{"compound": "La2Cu3Al", "space_group": "P63/mmc", "system": "(10-10) surface, 14.4 Å film", "method": "vdW-DF2", "work function Φ [eV]": 1.9}
{"compound": "Hf2Zr2C3 (001)", "space_group": "P-1", "system": "slab thickness = 11.2 Å", "method": "r2SCAN+SOC", "work function Φ [eV]": 3.1}
{"compound": "Lu2Cu2In (101)", "space_group": "P4/mbm", "system": "slab thickness = 9.8 Å", "method": "BEEF-vdW", "work function Φ [eV]": 3.5}
{"compound": "CuFeSb (11-20)", "space_group": "R3m", "system": "slab thickness = 8.1 Å", "method": "HSE06 hybrid DFT", "work function Φ [eV]": 4.5}
{"compound": "HfAu2Al", "space_group": "P63/mmc", "system": "(10-10) surface, 11.4 Å film", "method": "HSE06 hybrid DFT", "work function Φ [eV]": 4.1}
{"compound": "Hf4GaSnN2 (11-20)", "space_group": "P-6m2", "system": "slab thickness = 6.4 Å", "method": "HSE12s", "work function Φ [eV]": 3.6}
{"compound": "BaRuZnP (100)", "space_group": "P4/nmm", "system": "slab thickness = 4.0 Å", "method": "r2SCAN+SOC", "work function Φ [eV]": 3.3}
{"compound": "BaMg2 (10-10)", "space_group": "P6_3/mmc", "system": "slab thickness = 17.0 Å", "method": "HSE06 hybrid DFT", "work function Φ [eV]": 2.3}